When orthorhombic vanadium pentafluoride (Pnma, No. 62) is calculated with r2SCAN+rVV10, the binding energy of chains is 109 meV/Å and the binding energy of chains without the dispersion term is 33 meV/Å.